With rev-vdW-DF2, we obtain for In substituting for Mo (next to 3 Se and 3 Te) in Mo2Se3Te in P3m1 (1 in 8) a ΔE_sub of 3.62 eV.
With HSE06, we obtain for an Al-on-Sn substitution in La3Pd2NiSn3 in P31m (on 1 of 9 sublattice sites) a ΔE_sub of 0.41 eV.
With BEEF-vdW, we obtain for a Zn-on-Mo substitution in β-MoB2 in R-3m (on 1 of 8 sublattice sites) a ΔE_sub of 2.93 eV.
Calculations on a Se-on-O substitution in plattnerite (PbO2) (on 1 of 16 sublattice sites) with MACE-MPA-0 (machine-learned potential) yield a ΔE_sub of 2.31 eV.
Calculations on a Cu-on-Au substitution in Ba2Pd4AuGe3 in P-4m2 (on 1 of 4 sublattice sites) with r2SCAN yield a ΔE_sub of 0.46 eV.
Calculations on a Fe-on-Nb substitution in A15 Nb3Al (on 1 of 24 sublattice sites) with r2SCAN+rVV10 yield a ΔE_sub of 0.92 eV.
With LDA, we obtain for Pb substituting for Al (site 3 of 3) in Ag3InAl2Se6 in I-4 (1 in 4) (remark: doubtful: it includes the strain energy of another functional's geometry) a ΔE_sub of 2.14 eV.
Calculations on a Cu-on-Sc substitution in wolframite-type ScTaO4 in P2/c (on 1 of 4 sublattice sites) with PET-OMat-S (machine-learned potential) yield a ΔE_sub of 8.95 eV.
With LDA, we obtain for Bi substituting for Se in GeSe2 in I-42d (1 in 32) (remark: doubtful: it includes the strain energy of another functional's geometry) a ΔE_sub of 1.18 eV.
With r2SCAN, we obtain for S substituting for Te (site 2 of 3) in a sheet of Ta2Te3 (1 in 18) a ΔE_sub of -1.10 eV.
Calculations on a Zn-on-Ag substitution (next to 3 Ag, 12 Au and 1 Sr) in SrAu8Ag3 in Cm (on 1 of 9 sublattice sites) with PBEsol yield a ΔE_sub of 0.07 eV.
Calculations on a S-on-Sb substitution (site 1 of 2) in Ga7As5Sb2 in Cm (on 1 of 6 sublattice sites) with PET-OMat-S+D3(BJ) (machine-learned potential) yield a ΔE_sub of -0.98 eV.